MgThI₂Br₄ [No. 12]
functional: r2SCAN+D3(BJ)
mean distance from I to its 2 nearest neighbours: 3.008 Å
mean distance from Br to its 2 nearest neighbours: 2.774 Å